DD-PBE0 on HSE06 geometries predicts that the C_B-C_B complex in zinc-blende boron nitride (charge -1, spin 1/2, about C1 symmetry, nucleus: B with 4 N at 1.55 to 1.61 Å, 2.65 Å from the atom with the most spin) (remark: this charge is never the stable one) has an isotropic hyperfine parameter a for ¹¹B of 18.0 MHz, an A_dip(¹¹B) (A∥ = A_iso + 2A_dip) of 1.95 MHz and a Voronoi spin population of the atom of 0.016 electrons.